{"compound": "O-adsorbed Ir(100) (θ = 13.6 O/nm², initially adsorbate-free surface)", "system": "reaction H2O(g) → O(surface) + H2(g), 1.18 nm² cell", "method": "RPBE//r2SCAN+rVV10", "remark": "r2SCAN+rVV10 missed its lab check", "mean reaction energy (from zero up to this coverage) [eV]": 1.09}